First-principles data

* amorphous multicomponent oxide with In, Ga and Zn cations in a mole ratio of 3:1:2, defect-free, quenched sample 3: HSE06 ΔSCF on r2SCAN geometries (remark: such values missed their lab check; a learned potential made the glass) offset of the average oxygen 1s minus indium 3d binding-energy difference from the crystalline In2O3 value 0.06 eV, average O 1s − Ga 2p core-level binding energy difference minus that of crystalline β-Ga2O3 -0.40 eV, offset of the average oxygen 1s minus zinc 2p binding-energy difference from the crystalline ZnO value -0.44 eV
* amorphous indium gallium oxide with an atomic In:Ga ratio of 3:1, defect-free, quenched sample 4: HSE06 ΔSCF on r2SCAN geometries (remark: such values missed their lab check; a learned potential made the glass) offset of the average oxygen 1s minus indium 3d binding-energy difference from the crystalline In2O3 value -0.04 eV, average O 1s − Ga 2p core-level binding energy difference minus that of crystalline β-Ga2O3 -0.33 eV
* amorphous multicomponent oxide with In, Ga and Zn cations in a mole ratio of 2:1:3, defect-free, quenched sample 1: r2SCAN ΔSCF (remark: such values missed their lab check; a learned potential made the glass) offset of the average oxygen 1s minus indium 3d binding-energy difference from the crystalline In2O3 value 0.04 eV, average O 1s − Ga 2p core-level binding energy difference minus that of crystalline β-Ga2O3 -0.40 eV, offset of the average oxygen 1s minus zinc 2p binding-energy difference from the crystalline ZnO value -0.41 eV
* amorphous InGaZnO4 quenched at 270 K/ps, defect-free, quenched sample 2: r2SCAN ΔSCF (remark: such values missed their lab check; a learned potential made the glass) offset of the average oxygen 1s minus indium 3d binding-energy difference from the crystalline In2O3 value 0.19 eV, average O 1s − Ga 2p core-level binding energy difference minus that of crystalline β-Ga2O3 -0.40 eV, offset of the average oxygen 1s minus zinc 2p binding-energy difference from the crystalline ZnO value -0.38 eV